Calculated properties

According to DFT-r2SCAN, Ba2Mg2SnN4 (space group Ibam) has an enthalpy of formation of -0.6 eV atom⁻¹.

According to r2SCAN+rVV10, Na<sub>2</sub>TeCl<sub>6</sub> (space group P-31m, trigonal) has an enthalpy of formation of -1.4 eV atom⁻¹.

According to DFT-r2SCAN, NaSr3TaO6 (space group R-3c) has an enthalpy of formation of -3.0 eV atom⁻¹.

According to DFT-PBEsol, PdAg2Cd (space group I4/mmm) has an enthalpy of formation of -0.2 eV atom⁻¹.

According to DFT-PBE, CaRhAs (space group P2<sub>1</sub>3, cubic) has an enthalpy of formation of -0.8 eV atom⁻¹.

At the r2SCAN+rVV10 level, Bi(BF<sub>4</sub>)F<sub>2</sub> (space group P1, triclinic) shows an enthalpy of formation of -2.8 eV atom⁻¹.

At the r2SCAN+rVV10 level, Pt<sub>2</sub>Bi<sub>3</sub> (space group P6<sub>3</sub>/mmc, hexagonal) shows an enthalpy of formation of -0.2 eV atom⁻¹.

At the DFT-r2SCAN level, Ba2MgF6 (space group P-3m1) shows an enthalpy of formation of -4.1 eV atom⁻¹.

At the HSE06+D3 level, SbPS4 (space group C2221) shows an enthalpy of formation of -0.3 eV atom⁻¹.

At the DFT-r2SCAN level, La<sub>3</sub>AlO (space group Pm-3m, cubic) shows an enthalpy of formation of -1.5 eV atom⁻¹.

At the DFT-r2SCAN level, BaCu2S2 (space group Pnma) shows an enthalpy of formation of -1.1 eV atom⁻¹.

According to DFT-r2SCAN, ThCoB (space group P4/nmm, tetragonal) has an enthalpy of formation of -0.4 eV atom⁻¹.

According to DFT-PBE, Cr<sub>3</sub>PtN (space group Pm-3m, cubic) has an enthalpy of formation of -0.4 eV atom⁻¹.

According to DFT-r2SCAN, NaSrLaF<sub>6</sub> (space group P3, trigonal) has an enthalpy of formation of -4.1 eV atom⁻¹.

According to DFT-r2SCAN, CaMgPt<sub>2</sub> (space group P4/mmm, tetragonal) has an enthalpy of formation of -0.9 eV atom⁻¹.

At the r2SCAN+D4 level, GeSeF<sub>2</sub> (space group I-4m2, tetragonal) shows an enthalpy of formation of -1.7 eV atom⁻¹.